According to r2SCAN+rVV10, a (001) slab of C2H4O6P2Sn2 [P21/c] (top layer Sn, then O, HO, H, P, C, O and Sn) has a theoretical surface gap of 1.75 eV.

At the r²SCAN level, a (001) slab of Ag1 Ba1 S1 Sc1 Se2 [Cmcm] (top layer a half layer of BaAgS, then Se) shows a theoretical surface gap of 1.29 eV.

At the r²SCAN level, a (110) slab of InNbO4 (indium niobate) [C2/m] (top layer O, then O and In) shows a theoretical surface gap of 3.65 eV.

According to r2SCAN+rVV10, a (2-1-15) slab of Ge1 In1 S3 [P-31m] (top layer Ge0.5S1.5 (out of Ge1 In1 S3), then InGe0.5S1.5 (out of Ge1 In1 S3) and Ge1 In1 S3) has a theoretical surface gap of 1.44 eV.

According to r2SCAN+rVV10, a (01-1) slab of Nd2(C2O4)3·6H2O [P-1] (top layer a half layer of C2H4, then O) (remark: 4f levels left out) has a theoretical surface gap of 0.00 eV.

At the r2SCAN+rVV10 level, the (010) surface of Bi4GeS7 [Cm] (ending in Bi4GeS7 over Bi4GeS7) shows a theoretical surface gap of 1.02 eV.

At the r2SCAN+rVV10 level, a (210) slab of ordered GaSb0.75As0.25 [P-43m] (top layer a half layer of SbAs, then Ga) shows a theoretical surface gap of 0.12 eV.

At the r2SCAN+U level, a (21-30) slab of SrNiO3 (strontium nickelate) [P63mc] (top layer O, then O, Sr and O) shows a theoretical surface gap of 0.96 eV.

At the r2SCAN+rVV10 level, a (110) slab of ordered Mg0.5Zn0.5Te [I-42d] (top layer Te, then MgZn) shows a theoretical surface gap of 2.44 eV.

According to r²SCAN, a (010) slab of ordered Mg0.25Zn0.75F2 [Cm] (top layer MgZn3F8, then MgZn3F8) has a theoretical surface gap of 4.78 eV.

According to r²SCAN, a (100) slab of SrS3 (strontium trisulfide) [P-421m] (top layer S, then SrS) has a theoretical surface gap of 1.54 eV.

At the r2SCAN+U level, a (001) slab of O7 P2 V1 [P21] (top layer O (out of PO2), then PO (out of PO2) and O) shows a theoretical surface gap of 0.95 eV.